With DFT (PBEsol), we obtain for HfVS$_4$ [P$\bar{6}$m2] (NSP calculation) (remark: doubtful: it includes the strain energy of another functional's geometry) an energy relative to the ferromagnetic start of 31.35 meV per V atom.